Computed values

Compound & Symmetry & Method & Result \\
\hline
CsRbYInO$_4$ & P2/m, No. 10 & DFT (PBEsol) & aggregate shear-wave velocity V$_S$ 2.722 km s⁻¹; Debye temperature from elastic constants 353.4 K \\
TaV$_2$C$_2$ & R$\bar{3}$m, No. 166 & AM05 & atomic volume 10.9 A^3/atom \\
NbMo2In9 & Fmmm & DFT (PBEsol) & bulk modulus B 108 GPa \\
HgZn$_5$S$_3$Te$_3$ & P3m1, No. 156 & r2SCAN meta-GGA & atomic volume 25.0 A^3/atom \\